Formula  Space group  Method  Result
Sn6SiO8  F-43m  HSE06  calculated band gap 2.25 eV
cubic Y6Mg23 intermetallic  Fm-3m  r²SCAN  shear modulus 23 GPa; Young's modulus 59 GPa
SrCe(AsO4)2  I-4m2  r²SCAN  magnetic moment 0.00 μB/atom
tetragonal GaGe2Bi  I-42d  r²SCAN+rVV10  formation energy 0.11 eV/atom
NbCo4P2  P42/mnm  r²SCAN  magnetic moment 0.00 μB/atom
trigonal Bi4TeI  P-3m1  r²SCAN+rVV10  bulk modulus 27 GPa
tetragonal Ba2Sr2Be2(CN2)3N2  P4/mbm  r²SCAN  formation energy -1.00 eV/atom
hexagonal Ti4GaGe (titanium gallium germanide)  P-6  revTPSS  calculated band gap 0.00 eV